Computed values

PBEsol-1/2 on Au 6s gives CsCl-type CsAu (space group Pm-3m) (shells: Au 6s) a minimum direct gap minus fundamental gap (PBEsol-1/2 on Au 6s) of 0.55 eV.